## gamma′-TiCo3, (110) plane strained biaxially by -1.2%
PBEsol results
net magnetic moment μ: 0.11 μB/atom

## In4AlP4Sb (space group Imm2, #44), uniaxial [010] strain of +0.75%
PBEsol results
lowest ω_opt(Γ) (< 0 if imaginary): 34.86 cm-1

## TaNbB4 (space group Pmmm), 1 + 1 superlattice
HSE06 results
theoretical bandgap energy: 0.00 eV

## Al6P4AsSb (space group P3m1, #156)
PBEsol results
G_H: 39.18 GPa
polycrystalline Young's modulus (Hill): 100.4 GPa
elastic modulus C11: 134.7 GPa
elastic modulus C12: 52.64 GPa
elastic modulus C13: 39.88 GPa
elastic modulus C33: 155.6 GPa

## chalcopyrite ZnSiSb2
r2SCAN+D3(BJ)-ATM results
orientationally averaged effective hole mass (harmonic average): 0.131 m_e

## TaW3 (space group P4/mmm, #123)
PBEsol results
ab-plane ρ × λ: 8.981 10⁻¹⁶ Ω m²
ρ × λ parallel to the c axis: 8.871 10⁻¹⁶ Ω m²

## CaNi3Al2 (space group P6/mmm, #191)
PBEsol+DMFT results
theoretical bandgap energy: 0.00 eV

## SrAg6F8 (space group R-3, #148), uniaxial [1-100] strain of -1.5%
PBEsol results
remark: without LO-TO splitting
highest optical phonon frequency at Γ: 355 cm-1